{"formula": "V3Mo2Cr4 (10-10)", "sg": "P-3m1", "case": "7.2 Å film", "xc": "DFT-r2SCAN", "E_surf [J/m²]": 3.48}
{"formula": "MgRhSb", "sg": "F-43m", "case": "(110) surface, 13.1 Å film", "xc": "DFT (LDA)", "remark": "doubtful: it includes the strain energy of another functional's geometry", "E_surf [J/m²]": 1.14}
{"formula": "TiTaCu", "sg": "P4/nmm", "case": "(100) surface, 6.4 Å film", "xc": "DFT-r2SCAN", "E_surf [J/m²]": 2.40}
{"formula": "Na5InO4 (010)", "sg": "Pmmn", "case": "7.6 Å film", "xc": "DFT-PBEsol", "E_surf [J/m²]": 0.72}
{"formula": "Y2Sb", "sg": "P4/nmm", "case": "(100) surface, 8.8 Å film", "xc": "DFT-HSE06", "remark": "doubtful: it includes the strain energy of another functional's geometry", "E_surf [J/m²]": 0.99}
{"formula": "Pb2O3 (001)", "sg": "Pnma", "case": "8.8 Å film", "xc": "HISS", "remark": "doubtful: it includes the strain energy of another functional's geometry", "E_surf [J/m²]": 0.64}
{"formula": "Cr2CoGe (110)", "sg": "F-43m", "case": "6.0 Å film", "xc": "MACE-MPA-0 (machine-learned potential)", "E_surf [J/m²]": 1.81}
{"formula": "W2Rh3Zn (110)", "sg": "P4/mmm", "case": "3.9 Å film", "xc": "DFT-r2SCAN", "E_surf [J/m²]": 2.76}
{"formula": "Ta2Co3Au2 (0001)", "sg": "R-3m", "case": "19.9 Å film", "xc": "DFT-r2SCAN", "remark": "doubtful: the cells may be in different spin or electronic states, so their differences needn't come from the stated change", "E_surf [J/m²]": 1.36}
{"formula": "Ta6Mo5Co", "sg": "Immm", "case": "(001) surface, 13.5 Å film", "xc": "DFT-HSE06", "remark": "doubtful: it includes the strain energy of another functional's geometry", "E_surf [J/m²]": 3.19}
{"formula": "HfNiGe2", "sg": "P4/nmm", "case": "(100) surface, 3.8 Å film", "xc": "MACE-MPA-0 (machine-learned potential)", "E_surf [J/m²]": 1.30}
{"formula": "Hf2ZrSiC4 (11-20)", "sg": "P3m1", "case": "7.0 Å film", "xc": "r²SCAN+SOC", "remark": "doubtful: it includes the strain energy of another functional's geometry", "E_surf [J/m²]": 1.80}
{"formula": "Nb8Ir", "sg": "I4/mmm", "case": "(100) surface, 19.4 Å film", "xc": "DFT-PBEsol", "E_surf [J/m²]": 3.03}
{"formula": "Ti2Se", "sg": "C2/m", "case": "(100) surface, 6.9 Å film", "xc": "DFT-PBEsol", "E_surf [J/m²]": 1.07}
{"formula": "YPt2Al (11-20)", "sg": "R-3m", "case": "8.7 Å film", "xc": "SevenNet-l3i5 (machine-learned potential)", "E_surf [J/m²]": 1.16}
{"formula": "Ta10Ge7 (10-11)", "sg": "P-31m", "case": "8.4 Å film", "xc": "DFT-PBEsol", "E_surf [J/m²]": 2.01}
{"formula": "PdAuSnBi (11-20)", "sg": "P3m1", "case": "8.6 Å film", "xc": "DFT-r2SCAN", "E_surf [J/m²]": 0.71}
{"formula": "In4AlAsSb4 (010)", "sg": "Imm2", "case": "9.0 Å film", "xc": "SevenNet-0+D3(BJ) (machine-learned potential)", "E_surf [J/m²]": 0.53}
{"formula": "NiSeO3 (100)", "sg": "Pnma", "case": "5.8 Å film", "xc": "DFT-r2SCAN", "remark": "not the ground state", "E_surf [J/m²]": 0.62}
{"formula": "YZr5In6 (001)", "sg": "Immm", "case": "20.0 Å film", "xc": "DFT-r2SCAN", "E_surf [J/m²]": 1.39}
{"formula": "RbK2PtO4 (100)", "sg": "I-4m2", "case": "9.5 Å film", "xc": "DFT-PBEsol", "E_surf [J/m²]": 0.54}
{"formula": "ScTiCo2", "sg": "Fm-3m", "case": "(110) surface, 4.3 Å film", "xc": "DFT (LDA)", "remark": "doubtful: it includes the strain energy of another functional's geometry", "E_surf [J/m²]": 1.98}
{"formula": "Zr2Ni4ZnAl (10-10)", "sg": "P-3m1", "case": "14.1 Å film", "xc": "SevenNet-0 (machine-learned potential)", "E_surf [J/m²]": 2.07}
{"formula": "Cd3Zn2Te5 (010)", "sg": "Cm", "case": "4.5 Å film", "xc": "BEEF-vdW", "remark": "doubtful: it includes the strain energy of another functional's geometry", "E_surf [J/m²]": 0.20}